FeRbSe2 [C2/c] by r2SCAN+rVV10 → modulus of rigidity (G) 9.3 GPa, Young's modulus (Y) 24.3 GPa, Poisson ratio 0.30, density ρ 4.28 g/cm³, K 19.3 GPa, universal elastic anisotropy index 4.4
AlMo4Nb5 [P4/mmm] by r2SCAN meta-GGA → L* value 82, CIELAB a* (+ red, − green) 0.00, b* coordinate in CIELAB colour space 3, C* 3
Ir2LuK3O9 [P63/mmc] by r2SCAN meta-GGA → convex hull distance ΔE_hull 0.0 meV per atom, atomization energy per atom 4.82 eV per atom, density ρ 6.36 g/cm³, energy of formation including the spin-orbit interaction -1.714 eV per atom
HfEuSi2O7 [C2] by r2SCAN meta-GGA → bulk-to-shear modulus ratio 2.20, longitudinal wave speed cL 6.28 km s⁻¹, speed of sound (transverse waves) 3.34 km s⁻¹, average sound velocity 3.74 km s⁻¹, Debye temperature 476 K, minimum lattice thermal conductivity 1.3 W m-1 K-1
Pt2IrCoLa6 [R3] by r2SCAN meta-GGA → La 5d orbital occupancy per atom 2.1, centre of gravity of the occupied La 5d states with respect to the Fermi energy -2.18 eV, La 4f orbital occupancy per atom 0.2, centre of gravity of the occupied La 4f states with respect to the Fermi energy -2.06 eV, Co 3d orbital occupancy per atom 8.0, centre of gravity of the occupied Co 3d states with respect to the Fermi energy -1.46 eV
UTh4O10 [R-3m] by r2SCAN+U → average Th Bader charge 2.77 e, average U Bader charge 2.64 e, average O Bader charge -1.37 e
Zn6Gd2Ge3 [P-62m] by r2SCAN meta-GGA → B0 88 GPa
TiNb2B2 [P4/mbm] by r2SCAN meta-GGA → modulus of rigidity (G) 159 GPa, Young's modulus (Y) 387 GPa, Poisson ratio 0.22, density ρ 6.90 g/cm³, K 228 GPa, universal elastic anisotropy index 0.07
VSnCl6 [P-31c] by r2SCAN+U+rVV10 shifted to the HSE06 gap → no(589 nm) 2.70, refractive index nc at 589 nm 1.90
Ba7Hf(BO3)6 [R-3] by r2SCAN meta-GGA → EFG tensor eigenvalue Vzz for Hf 6.30 ×10²¹ V/m², asymmetry parameter η of the Hf EFG tensor 0.00, absolute value of the nuclear quadrupole coupling constant of hafnium 514 MHz, highest zero-field quadrupole resonance frequency of the Hf nuclei 110 MHz, EFG tensor eigenvalue Vzz for B 2.58 ×10²¹ V/m², asymmetry parameter η of the B EFG tensor 0.37
ScZnTlF6 [Imma] by r2SCAN meta-GGA → convex hull distance ΔE_hull 27 meV per atom, atomization energy per atom 4.61 eV per atom, density ρ 4.72 g/cm³, energy of formation including the spin-orbit interaction -3.157 eV per atom
AgSn2SbSe4 [P2/m], 121Sb Mössbauer spectrum by r2SCAN+rVV10 → Sb isomer shift δ (vs. InSb) -6.64 mm/s, eQV_zz(Sb) 1.24 mm/s, EFG tensor eigenvalue Vzz for Sb -2.84 ×10²¹ V/m², asymmetry parameter η of the Sb EFG tensor 0.67
Ru5Sc2GeSi2 [P4/mbm] by r2SCAN meta-GGA → Ge 4p orbital occupancy per atom 2.7, centre of gravity of the occupied Ge 4p states with respect to the Fermi energy -3.82 eV, Si 3p orbital occupancy per atom 2.6, centre of gravity of the occupied Si 3p states with respect to the Fermi energy -4.33 eV
NbY6O12 [R-3] by r2SCAN meta-GGA → stiffness matrix element C11 266 GPa, stiffness matrix element C12 126 GPa, stiffness matrix element C13 99.2 GPa, stiffness matrix element C33 276 GPa, stiffness matrix element C44 79.1 GPa, stiffness matrix element C14 -3.2 GPa
RhNbHf2 [P4/mmm] by r2SCAN meta-GGA → log-log slope of magnetic moment versus volume 17.9, K 157 GPa
Mn2CuSe2S2 [F-43m] by r2SCAN meta-GGA → highest zero-field quadrupole resonance frequency of the S nuclei 1.62 MHz